DFT results

compound  symmetry  case  theory  density of states within about 0.4 eV of the Fermi level [states/eV per atom]
Nb$_2$Ir$_9$Rh  P4/mmm, no. 123  Au$_{\mathrm{Rh}}$ defect, 1 in 4  HSE06  0.522
Ti4Ir3  P-1  neutral Ti vacancy (site 5 of 5), 28-atom cell  PBEsol  0.828